{"formula": "RbH2PO3S", "sg": "Cm", "xc": "PBEsol", "remark": "doubtful", "hole effective mass m_h* harmonically averaged over directions [m_0]": 6.921}
{"formula": "rhenium rhodium cobalt silicide ReRhCoSi", "sg": "F-43m", "case": "on the lattice of MnRhCoSi", "xc": "PBEsol", "remark": "without LO-TO splitting", "ω_max(Γ) [1/cm]": 277}
{"formula": "Mg-Sc-Cu compound Mg2Sc3Cu", "sg": "P4/mmm", "xc": "r2SCAN", "a-axis length [Å]": 3.278, "c-axis length [Å]": 11.90, "ρ_calc [g/cc]": 3.207, "average nearest-neighbor distance ⟨d_NN⟩ [Å]": 2.980}
{"formula": "B1 CdO", "xc": "r2SCAN-L", "DOS near E_F (about ±0.2 eV) [states/eV per atom]": 0.180, "mean magnitude of the group velocity on the Fermi surface [10⁵ m/s]": 2.035}
{"formula": "SrB2Se4", "sg": "Cccm", "case": "on the lattice of SrB2S4", "xc": "r2SCAN", "calculated direct gap E_g,dir [eV]": 1.683}
{"formula": "nickel gallium silicide Ni2GaSi", "sg": "P4/mmm", "xc": "PBEsol", "min. optical phonon freq. at Γ (imag. as negative) [1/cm]": 125.1, "e-ph resistivity at 300 K (I ∥ ab) [micro-ohm cm]": 9.621, "c-axis ρ_e-ph at 300 K [micro-ohm cm]": 12.16, "dimensionless electron–phonon coupling λ_el-ph": 0.298, "mean free path l_e of conduction electrons at 300 K [nm]": 13.32}
{"formula": "ZrTiCl5F", "sg": "I4mm", "xc": "SevenNet-l3i5 (machine-learned potential)", "remark": "not the ground state", "highest Γ-point phonon frequency of the simulation cell [1/cm]": 381.9}
{"formula": "ordered PdSe0.5S1.5", "sg": "P-3m1", "xc": "r2SCAN+D3(BJ)", "DOS near E_F (about ±0.4 eV) [states/eV per atom]": 0.320, "highest Γ-point phonon frequency of the simulation cell [1/cm]": 335.0, "mixing enthalpy with respect to P-3m1 PdSe2 and P-3m1 PdS2 [meV/atom]": 0.861}
{"formula": "B6N2P2SbAs", "sg": "P1", "xc": "r2SCAN+SOC", "conduction-band effective mass [m_0]": 0.44}
{"formula": "BaFe2PAs", "sg": "I4mm", "case": "+1.5% uniaxial strain along [100]", "xc": "MS-PBEl", "average volume per atom [Å3/atom]": 19}
{"formula": "Sn3TeS3Se2", "sg": "Cm", "xc": "r2SCAN+D3(BJ)", "calculated direct gap E_g,dir [eV]": 0.299}
{"formula": "Hg4CdSeTe4", "sg": "R3m", "case": "+3.6% shear strain between [11-20] and [0001]", "xc": "r2SCAN", "calculated bandgap [eV]": 0.0}
{"formula": "V2Al", "sg": "Cmcm", "xc": "PET-OMat-S (machine-learned potential)", "average volume per atom [Å3/atom]": 14}
{"formula": "CsVTe3", "sg": "C2221", "xc": "PBEsol", "Debye temperature from elastic constants [K]": 138.6}
{"formula": "barium strontium platinum iodide BaSrPtI", "sg": "P2_1/m", "xc": "r2SCAN", "DOS near E_F (about ±0.4 eV) [states/eV per atom]": 0.431, "VRH shear modulus G [GPa]": 12.47, "Hill-averaged Young's modulus [GPa]": 32.76, "highest Γ-point phonon frequency of the simulation cell [1/cm]": 134.4, "VRH Poisson's ratio": 0.313, "speed of sound (longitudinal, polycrystalline) [km s⁻¹]": 2.675}
{"formula": "Ti-Ru-Pd compound Ti4RuPd", "sg": "P4/mmm", "xc": "optPBE-vdW", "calculated bandgap [eV]": 0.0}